{"formula": "Ag2PbSnO4", "sg": "#164", "case": "at a pressure of 4 GPa", "xc": "DFT-LDA", "volume [Å³ per atom]": 15.4}